Simulation summary

Within evGW0@r2SCAN, orthorhombic beryllium silicon nitride in Pna21 (-0.8% biaxial strain in the (001) plane) is found to have a calculated direct gap Eg,dir of 7.170 eV. Within r2SCAN, HfScZnGa in I-4m2 (on the lattice of HfTiZnGa) is found to have a mean NN distance of 2.834 angstrom and a mean distance d_avg of the 12 nearest atoms from the Sc site of 2.866 angstrom. Within LDA, Na2LiTlI4 in Cmmm is found to have a ΘD (elastic) of 149.3 K. TiNb2Sn in P42/mmc was studied in HSE06, where its calculated Eg equals 0.00 eV. ordered Mg0.5Hg0.5S in R-3m was studied in r2SCAN, where its volumetric mass density equals 4.972 g/cc, its mean NN distance equals 2.388 angstrom, its lattice constant a equals 3.943 angstrom, its lattice parameter c equals 21.51 angstrom and its mean distance d_avg of the 4 nearest atoms from the S site equals 2.534 angstrom. Within HSE06, NbNi2 in Cmcm (-0.8% biaxial strain in the (001) plane) (remark: doubtful) is found to have a DOS near EF (about ±0.2 eV) of 0.344 states/eV per atom, a strain-induced change in total energy of 2.511 meV/atom and a mean in-plane stress (negative in compression) of -3.814 GPa. Within LDA, SrCdSn2O6 in R3 is found to have a mean atomic volume of 13.3 Å3/atom. SrCdO2 in R-3m was studied in PBEsol, where its enthalpy of formation equals -1.94 eV/atom. Within PBEsol, Mo2Ge in P-31m is found to have a DOS near EF (about ±0.2 eV) of 0.587 states/eV per atom. Within GFN1-xTB (tight binding), B4N3As in P3m1 (-1.2% biaxial strain in the (0001) plane) is found to have a DOS near EF (about ±0.2 eV) of 0.066 states/eV per atom, a strain-induced change in total energy of 5.020 meV/atom and a mean in-plane stress (negative in compression) of -7.855 GPa. Mg4ZnO5 in I4/mmm (+1.2% biaxial strain in the (001) plane) was studied in SCAN+rVV10, where its calculated direct gap Eg,dir equals 4.314 eV. Within r2SCAN+rVV10, CoGa2 in P4/mmm (+2% biaxial strain in the (110) plane) is found to have a DOS near EF (about ±0.2 eV) of 0.516 states/eV per atom, an average vF of 5.487 10⁵ m/s, a directionally averaged bare plasma frequency of 5.878 eV, a ⟨ρλ⟩ (orientational average) of 9.430 10⁻¹⁶ Ω m², a strain-induced change in total energy of 8.753 meV/atom and a mean in-plane stress (negative in compression) of 4.747 GPa.